First-principles data

r2SCAN on HSE06 geometries predicts that the C<sub>B</sub>–V<sub>B</sub> pair in c-boron nitride (charge +1, spin 3/2, about Cs symmetry, nucleus: B with 4 N at 1.53 to 1.58 Å, 1.53 Å from the atom with the most spin, mean of 4 alike) has an e²qQ/h for ¹¹B of 0.30 MHz and a net spin within the atom's Voronoi cell of -0.007 electrons.